Formula & Symmetry & Functional & Result \\
\hline
Pt2SmGe2(100) & P4/nmm & DFT-r2SCAN & surface energy per unit area 1.1 J/m2 \\
MgGa$_2$SiN$_4$ & I-42m & the study of doping limits (r2SCAN, against HSE06's band edges) & n-type doping limit (E$_{CBM}$ − E$_F$) 0.39 eV; p-type Fermi level limit above E$_v$ 1.71 eV \\
LiZnBeAlS$_4$ & Pc & r2SCAN, without spin-orbit coupling, over all directions & electron band mass 0.33 m0 \\
Hf3BeSi2Te & Cmcm & r2SCAN+rVV10 & formation energy -0.8 eV atom⁻¹ \\